First-principles data

Compound & Space group & Theory & Remark & Result \\
\hline
trigonal MgCl$_2$(0001) grown on cubic Ge(111) & - & r2SCAN+rVV10 & - & work of separation 0.242 J/m²; shortest distance across 3.60 Å; interface dipole -0.570 eV \\
SiO$_2$(101) (P4$_1$2$_1$2) grown on hexagonal BN(0001) & - & r2SCAN+rVV10 & - & work of separation 0.929 J/m²; shortest distance across 1.49 Å; interface dipole 2.39 eV \\
LaReN2 & P4/mmm & r²SCAN & - & net magnetic moment 0.00 μB/atom \\
cubic GaP(110) grown on orthorhombic InGaN$_2$(100) [wurtzite (11-20)] & - & r2SCAN+rVV10 & - & work of separation 1.30 J/m²; shortest distance across 1.73 Å; interface dipole 0.518 eV \\
cubic CdTe(110) grown on tetragonal CdZnTe$_2$(100) [zincblende (110)] & - & r2SCAN+rVV10 & - & work of separation 0.789 J/m²; shortest distance across 2.64 Å; interface dipole -0.110 eV \\
CuBeAlSi2S7 & P61 & r²SCAN & - & formation energy -0.82 eV/atom \\
film of hexagonal VB$_2$(10$\bar{1}$1) on orthorhombic Bi$_2$GeO$_5$(110) & - & r2SCAN+rVV10 with HSE06 band edges & this method failed a lab check: a barrier's change between two metals on one substrate & electron barrier 1.20 eV; hole barrier 2.33 eV \\
cementite-type Pd$_3$P & - & r²SCAN & - & shear modulus 36 GPa; Young's modulus 101 GPa \\
rhombohedral MoB$_2$(01$\bar{1}$2) grown on hexagonal GaN(11$\bar{2}$0) & - & r2SCAN+rVV10 & this method failed a lab check: work of separation & work of separation 2.38 J/m² \\
cubic SnF$_3$(100)/B1 MgO(100) heterojunction & - & r2SCAN+rVV10 with HSE06 band edges & - & valence offset (film less substrate) 0.109 eV; conduction offset (film less substrate) -2.61 eV \\
cubic ScSb(100) grown on tetragonal InGaP$_2$(100) [zincblende (110)] & - & r2SCAN+rVV10 & - & shortest distance across 2.54 Å; interface dipole -0.727 eV \\
V(110) bonded to corundum-structured Al$_2$O$_3$(11$\bar{2}$0) & - & r2SCAN+rVV10 with HSE06 band edges & - & electron barrier 2.71 eV \\
Fm-3m PbSe(110) on I-42d CuInTe2(110) & - & r2SCAN+rVV10 & - & work of separation 0.783 J/m²; shortest distance across 2.46 Å; interface dipole -0.480 eV \\
Pb3BiGaZrTi2O12 & P42mc & r²SCAN & - & formation energy -2.33 eV/atom \\
cubic BP(100)/4H SiC(10$\bar{1}$0) heterojunction, coincidence cell 3 & - & r2SCAN+rVV10 with HSE06 band edges & - & valence offset (film less substrate) 0.790 eV; conduction offset (film less substrate) -0.402 eV \\
cubic VN(100) grown on orthorhombic CoAsS(010) & - & r2SCAN+rVV10 & - & shortest distance across 2.51 Å; interface dipole -1.33 eV \\
CdIn3GeN5 & P21 & derived from HSE06 and from an estimate of the branch point (r2SCAN) & - & shifted height of the branch point above the conduction-band bottom 0.65 eV \\
CoSi on GaP(001) & - & r2SCAN with HSE06 band edges & this method failed a lab check: a barrier's change between two contacts on one III–V crystal; this method failed a lab check: a barrier's change between two nitrides or other such compounds on Si or Ge & electron barrier 1.25 eV; hole barrier 0.987 eV \\
Pt$_3$In$_2$Sn intermetallic & P6/mmm & r²SCAN & - & volume 20.6 Å³/atom \\
In(101) contact to monolayer MoTe$_2$ & - & r2SCAN+rVV10 & - & unrelaxed work of separation 0.433 J/m²; spacing 3.40 Å; work function of the contact 3.92 eV; change of vacuum level on adding the sheet 0.152 eV \\
B1 MgO(100)/orthorhombic BaZnOS(010) heterojunction & - & r2SCAN+rVV10 with HSE06 band edges & - & valence offset (film less substrate) -0.291 eV; conduction offset (film less substrate) 3.02 eV \\
Hf$_6$CoGeSb & P$\bar{6}$ & r²SCAN & the crystal is unstable & energy given off on taking up solid Mg 0.44 eV per Mg atom \\
MgB$_{12}$C$_2$ & Imma & rev-vdW-DF2 & - & formation energy -0.18 eV/atom \\
YAs on ZnTe(001) & - & r2SCAN with HSE06 band edges & this method failed a lab check: a barrier's change between two contacts on one III–V crystal; this method failed a lab check: a barrier's change between two nitrides or other such compounds on Si or Ge & electron barrier 0.968 eV; hole barrier 0.991 eV \\